rhombohedral Rb₂FeSe₂O₆ in R3̄m, No. 166, neutral vacant selenium site, 44-atom cell, from the pure elements by MS0 (remark: doubtful: it includes the strain energy of another functional's geometry) → ΔEf 0.94 eV
triclinic Cd₃Zn₃S₅Se in P1, No. 1, neutral native selenium interstitial, 24-atom cell, from the pure elements by DFT-PBEsol (remark: doubtful: it relaxed to a cell whose proportions differ from the given one's by over 8%) → ΔEf 1.63 eV
tetragonal WMoCuAl₅ in P4/mmm, No. 123, neutral antisite aluminum on the tungsten sublattice, 32-atom cell, from the pure elements by DFT-PBEsol → ΔEf 1.49 eV
monoclinic SnPt₃S₄Se₄ in Cm, No. 8, neutral vacant platinum site (next to 3 S and 3 Se), 36-atom cell, from the pure elements by HSE06+D3(BJ) (remark: doubtful: it includes the strain energy of another functional's geometry) → ΔEf 3.92 eV
W2Cr2CN3 in P-6m2, neutral C interstitial, 32-atom cell, from the pure elements by LAK (remark: doubtful: it includes the strain energy of another functional's geometry) → ΔEf 3.82 eV
Na3LaCl6 in R-3, neutral Na vacancy (site 1 of 2), 30-atom cell, from the pure elements by N12 (remark: doubtful: it includes the strain energy of another functional's geometry) → ΔEf 4.99 eV
BaBe2ZnB2O6F2 in P-3, neutral Zn-on-Be antisite, 42-atom cell, from the pure elements by r²SCAN+rVV10 → ΔEf 3.65 eV
Na2HgBr4 in Cmmm, neutral Na vacancy, 28-atom cell, from the pure elements by PET-OMat-S (machine-learned potential) → ΔEf 3.58 eV
monoclinic Zr₅N₅O₂ in C2/m, No. 12, neutral vacant zirconium site (next to 4 N and 2 O), 36-atom cell, from the pure elements by BLYP (remark: doubtful: it includes the strain energy of another functional's geometry) → ΔEf 6.23 eV
Nb4GaS8 in F-43m, neutral O interstitial, 26-atom cell, from the pure elements by DFT (r2SCAN) (remark: doubtful: it includes the strain energy of another functional's geometry) → ΔEf -0.22 eV
monoclinic CdSnGeO₅ in C2/c, No. 15, neutral vacant tin site, 32-atom cell, from the pure elements by r²SCAN+rVV10 → ΔEf 12.23 eV
orthorhombic Cd₂Zn₂S₃Se in Amm2, No. 38, neutral vacant zinc site, 32-atom cell, from the pure elements by DFT (r2SCAN) → ΔEf 4.24 eV
In3Ga2Al3As8 in P222, neutral As-on-Al antisite (site 2 of 2), 32-atom cell, from the pure elements by DFT-PBEsol → ΔEf 2.20 eV
orthorhombic CaLa₃Te₄ in Cmmm, No. 65, neutral vacant tellurium site (next to 1 Ca and 5 La), 32-atom cell, from the pure elements by MACE-MPA-0 (machine-learned potential) → ΔEf 3.99 eV
LaCu4P3 in P4/mmm, neutral Cu vacancy, 32-atom cell, from the pure elements by SevenNet-l3i5 (machine-learned potential) → ΔEf 0.61 eV
monoclinic SnGeSTe in Pm, No. 6, neutral vacant germanium site, 32-atom cell, from the pure elements by hybrid DFT (HSE06) (remark: doubtful: it includes the strain energy of another functional's geometry) → ΔEf -0.93 eV
triclinic Tl₂CN₂ in P1̄, No. 2, neutral vacant thallium site (site 2 of 3), 30-atom cell, from the pure elements by r²SCAN+SOC → ΔEf 1.50 eV
tetragonal HfPd₂Au in P4/mmm, No. 123, neutral antisite palladium on the hafnium sublattice, 32-atom cell, from the pure elements by MACE-MPA-0 (machine-learned potential) → ΔEf 1.61 eV
LiF2H in P63/mmc, neutral H vacancy, 32-atom cell, from the pure elements by DFT-PBEsol → ΔEf 4.16 eV
cubic Nb₃Pd in Pm3̄n, No. 223, neutral hydrogen at an interstitial site, 32-atom cell, Nb-rich by r²SCAN+SOC (remark: doubtful: it includes the strain energy of another functional's geometry) → ΔEf -0.08 eV
In2Ga3AlAs6 in Pmm2, neutral In-on-Al antisite, 48-atom cell, from the pure elements by PET-MAD-S 1.6 (machine-learned potential) → ΔEf 0.55 eV
tetragonal RuPt₁₂Pd₃ in P4/mmm, No. 123, neutral vacant platinum site (site 4 of 5), 32-atom cell, from the pure elements by DFT-PBEsol → ΔEf 1.29 eV
ScPd2Ag in P4/mmm, neutral Pd-on-Ag antisite, 32-atom cell, from the pure elements by DFT (LDA) (remark: doubtful: it includes the strain energy of another functional's geometry) → ΔEf -1.13 eV
ScZrZn2 in P4/mmm, neutral Sc vacancy, 32-atom cell, from the pure elements by r²SCAN+SOC (remark: doubtful: it includes the strain energy of another functional's geometry) → ΔEf 2.41 eV